HISS gives Ga$_5$Rh$_6$Sc(010) surface (Cmmm) (19.2 Å slab) a workfunction of 4.97 eV.

r2SCAN gives a (100) thin film of Ti$_2$HfO (~9 Å thick, indexed on the ordered crystal's axes) a workfunction of 4.04 eV.

HSE06 gives Zn$_6$Cu$_6$Mg(10$\bar{1}$1) surface (P6/mmm) (3.8 Å slab) a workfunction of 4.06 eV.

v2-sregTM gives the (100) surface of TiSi (Cmmm) (5.4 Å film) a workfunction of 3.96 eV.